First-principles data

compound & system & method & remark & result \\
\hline
amorphous In-Ga-Zn oxide (In:Ga:Zn = 3:1:1) & O atom (bonded to 4 In at 2.12 to 2.41 Å), defect-free, quenched sample 2 & r2SCAN with semicore states & such values missed their lab check; a learned potential made the glass & NQCC C_Q for ¹⁷O 3.22 MHz \\
freestanding (001)-oriented brookite (Pbca) TiO2 film 6 cation layers thick & ε_∥ = -2% (biaxial), both faces clean, (hkl) in the 9.2 × 5.4 × 5.1 Å setting & one-shot HSE06 on r2SCAN+rVV10 orbitals and geometries & this method missed its lab check; the k-mesh can miss a band edge & mean bulk-based ionization potential (IP) of the top and bottom surfaces 8.24 eV \\